Calculated properties

With r2SCAN, we obtain for rhombohedral Li2Pd (space group R-3m) (spin-orbit: if heavy) a line resistivity at 8 nm linewidth and 300 K (square cross-section, r2SCAN with any spin-orbit coupling correction) of 9.9 μΩ-cm.